{"compound": "Si0.5Ge0.5(100), with OH on each dimer's Si and H on its Ge, on alternate sides of the row", "system": "O atom (in ClMoO2; bonded to Mo; accepting an H bond from O; one of 2 alike) of the adsorbed product of the step O-H* + MoO2Cl2 → O-MoO2Cl* + HCl, coverage 0.82 per nm²", "method": "PBEsol ΔSCF on r2SCAN+rVV10 geometries", "remark": "not checked against measurements; one random arrangement of the alloy; the product may have lower forms; less sure, as electrons probably drifted into a level that the hole pulls down", "O 1s binding energy shift relative to O bonded to Mo in gas-phase MoO2Cl2 [eV]": -2.88}